Calculated properties

We ran DFT-r2SCAN on PtPd<sub>3</sub>Ni<sub>2</sub>Si<sub>3</sub> in Amm2, no. 38 and found that its volume is 13.2 Å³/atom.